[PBEsol] a (001) superlattice of rock-salt MgO and BeO, 4 and 2 cation planes in turn, stress-free, space group Pmn21, pseudocubic axes a ≤ b, single domain at 0 K and fixed strain (remark: not checked against measurements; the rock-salt cell is probably only metastable; r2SCAN+rVV10 misses the rise in permittivity seen in real (Be,Mg)O films): lowest principal static dielectric constant = 10.8, middle eigenvalue of the static dielectric tensor = 11.3, highest principal value of the static permittivity tensor = 11.9
[r²SCAN+rVV10 with PBEsol's Born charges and ε∞] perovskite SrTiO3 with 1 Cd for Sr in 4 formula units, stress-free, space group Cm, pseudocubic axes a ≤ b ≤ c, single domain at 0 K and fixed strain (remark: this method missed its lab check; a very soft mode makes the permittivity uncertain along one axis; functionals disagree over twofold along one direction; functionals disagree on how polar it is; the cell is polar, so this may be a frozen ferroelectric's response; omits the quantum motion that keeps real SrTiO3 non-polar): lowest principal static dielectric constant = 128, middle eigenvalue of the static dielectric tensor = 227, highest principal value of the static permittivity tensor = 2490
[r²SCAN+rVV10 with PBEsol's Born charges and ε∞] rutile TiO2 with 1 Si for Ti in 8 formula units, (001) film at 0% biaxial strain, space group C2/m, the ideal rutile cell's axes a ≤ b, single domain at 0 K and fixed strain (remark: this method missed its lab check; undoped rutile TiO2 comes out much too soft): lowest principal static dielectric constant = 78.0, middle eigenvalue of the static dielectric tensor = 91.9, highest principal value of the static permittivity tensor = 119
[PBEsol] SrTiO3 (perovskite, 8 f.u. cell, 4 Ca in place of Sr), one quasi-random cell, (001) film clamped to the lattice of SrMoO3, space group Pm, pseudocubic axes a ≤ b, single domain at 0 K and fixed strain (remark: the same calculation in r2SCAN+rVV10 missed its lab check; the perovskite cell's tilts and polarity may come from its cation order; for one orientation of the dopants; the cell is polar, so this may be a frozen ferroelectric's response; omits the quantum motion that keeps real SrTiO3 non-polar): lowest principal static dielectric constant = 27.8, middle eigenvalue of the static dielectric tensor = 58.2, highest principal value of the static permittivity tensor = 65.8
[LDA] TiO2 in the anatase structure with Ti-site substitution of 4 Si per 8 f.u., one quasi-random cell, stress-free, space group P2221, the ideal anatase cell's axes a ≤ b, single domain at 0 K and fixed strain (remark: the same calculation in r2SCAN+rVV10 missed its lab check; a very soft mode makes the permittivity uncertain along one axis): lowest principal static dielectric constant = 14.2, middle eigenvalue of the static dielectric tensor = 18.7, highest principal value of the static permittivity tensor = 22.7
[r²SCAN+rVV10 with PBEsol's Born charges and ε∞] rutile TiO2, (110) film at +3% biaxial strain, space group Ima2, the ideal rutile cell's axes a ≤ b, single domain at 0 K and fixed strain (remark: this method missed its lab check; the cell is polar, so this may be a frozen ferroelectric's response; undoped rutile TiO2 comes out much too soft): lowest principal static dielectric constant = 103, middle eigenvalue of the static dielectric tensor = 134, highest principal value of the static permittivity tensor = 313
[LDA] rocksalt MgO/BeO (110) superlattice, 3 and 1 cation planes in turn, stress-free, space group Pm, pseudocubic axes a ≤ b, single domain at 0 K and fixed strain (remark: not checked against measurements; r2SCAN+rVV10 misses the rise in permittivity seen in real (Be,Mg)O films): lowest principal static dielectric constant = 8.06, middle eigenvalue of the static dielectric tensor = 8.60, highest principal value of the static permittivity tensor = 10.5
[r²SCAN+rVV10 with PBEsol's Born charges and ε∞] Y/Cl co-substituted anatase TiO2 with 1 Y on the Ti sublattice and 1 Cl on the O sublattice per 8 f.u., lowest arrangement found, stress-free, space group Cm, the ideal anatase cell's axes a ≤ b, single domain at 0 K and fixed strain (remark: this method missed its lab check; a very soft mode makes the permittivity uncertain along one axis; functionals disagree over twofold along one direction; functionals give different space groups; the cell is polar, so this may be a frozen ferroelectric's response): lowest principal static dielectric constant = 23.8, middle eigenvalue of the static dielectric tensor = 43.7, highest principal value of the static permittivity tensor = 210